First-principles data

## Hf2ZrFe in #63
r2SCAN results
states at the Fermi level per eV per atom of its element (Hf 5d): 0.76
states at the Fermi level per eV per atom of its element (Zr 4d): 0.99
states at the Fermi level per eV per atom of its element (Fe 3d): 0.65

## MnPt12Zn3 in #123
r2SCAN results
states at the Fermi level per eV per atom of its element (Mn 3d): 0.26
states at the Fermi level per eV per atom of its element (Pt 5d): 0.82
states at the Fermi level per eV per atom of its element (Zn 3d): 0.015

## Hf2Zr3Zn3 in #71
r2SCAN results
states at the Fermi level per eV per atom of its element (Hf 5d): 0.68
states at the Fermi level per eV per atom of its element (Zr 4d): 0.68
states at the Fermi level per eV per atom of its element (Zn 3d): 0.009

## Nb2CSe in #194
r2SCAN results
states at the Fermi level per eV per atom of its element (Nb 4d): 0.74
states at the Fermi level per eV per atom of its element (C 2p): 0.078
states at the Fermi level per eV per atom of its element (Se 4p): 0.12

## KReBr6 in #15
r2SCAN+rVV10 results
states at the Fermi level per eV per atom of its element (Re 5d): 1.19
states at the Fermi level per eV per atom of its element (Br 4p): 0.26

## Ta3AlN in #63
r2SCAN results
states at the Fermi level per eV per atom of its element (Ta 5d): 0.60
states at the Fermi level per eV per atom of its element (Al 3p): 0.090
states at the Fermi level per eV per atom of its element (N 2p): 0.12

## SrAu2In2 in #62
r2SCAN results
states at the Fermi level per eV per atom of its element (Sr 4d): 0.46
states at the Fermi level per eV per atom of its element (Au 5d): 0.086
states at the Fermi level per eV per atom of its element (In 5s): 0.063
states at the Fermi level per eV per atom of its element (In 5p): 0.56

## La3InSn3 in C2/m
r2SCAN results
states at the Fermi level per eV per atom of its element (La 5d): 1.07
states at the Fermi level per eV per atom of its element (La 4f): 0.087
states at the Fermi level per eV per atom of its element (In 5s): 0.047
states at the Fermi level per eV per atom of its element (In 5p): 0.21
states at the Fermi level per eV per atom of its element (Sn 5s): 0.022
states at the Fermi level per eV per atom of its element (Sn 5p): 0.34

## BaPdPtBi2 in P21/m
r2SCAN+rVV10 results
states at the Fermi level per eV per atom of its element (Ba 5d): 0.46
states at the Fermi level per eV per atom of its element (Pd 4d): 0.20
states at the Fermi level per eV per atom of its element (Pt 5d): 0.42
states at the Fermi level per eV per atom of its element (Bi 6s): 0.038
states at the Fermi level per eV per atom of its element (Bi 6p): 0.50

## RbCuMnS3 in #11
r2SCAN results
states at the Fermi level per eV per atom of its element (Cu 3d): 0.20
states at the Fermi level per eV per atom of its element (Mn 3d): 0.47
states at the Fermi level per eV per atom of its element (S 3p): 0.35

## Mg4Pd5Sn in #123
r2SCAN results
states at the Fermi level per eV per atom of its element (Pd 4d): 0.19
states at the Fermi level per eV per atom of its element (Sn 5s): 0.19
states at the Fermi level per eV per atom of its element (Sn 5p): 0.42

## Li11GeAs5 in Cm
r2SCAN results
states at the Fermi level per eV per atom of its element (Ge 4s): 0.017
states at the Fermi level per eV per atom of its element (Ge 4p): 0.022
states at the Fermi level per eV per atom of its element (As 4s): 0.002
states at the Fermi level per eV per atom of its element (As 4p): 0.056

## Ba2Zn2Ga2Cr7Sn2O22 in P-3m1
r2SCAN+U results
states at the Fermi level per eV per atom of its element (Ba 5d): 0.042
states at the Fermi level per eV per atom of its element (Zn 3d): 0.017
states at the Fermi level per eV per atom of its element (Ga 4s): 0.00
states at the Fermi level per eV per atom of its element (Ga 4p): 0.004
states at the Fermi level per eV per atom of its element (Cr 3d): 0.66
states at the Fermi level per eV per atom of its element (Sn 5s): 0.002

## Hf3TiZn2 in #99
r2SCAN results
states at the Fermi level per eV per atom of its element (Hf 5d): 0.76
states at the Fermi level per eV per atom of its element (Ti 3d): 1.17
states at the Fermi level per eV per atom of its element (Zn 3d): 0.016

## TlYbSe2 in #166
r2SCAN+rVV10 results
states at the Fermi level per eV per atom of its element (Tl 6s): 0.11
states at the Fermi level per eV per atom of its element (Tl 6p): 0.023
states at the Fermi level per eV per atom of its element (Yb 5d): 0.044
states at the Fermi level per eV per atom of its element (Yb 4f): 1.83
states at the Fermi level per eV per atom of its element (Se 4p): 0.30

## Ti3Pd2Pt3 in #71
r2SCAN results
states at the Fermi level per eV per atom of its element (Ti 3d): 1.26
states at the Fermi level per eV per atom of its element (Pd 4d): 0.20
states at the Fermi level per eV per atom of its element (Pt 5d): 0.29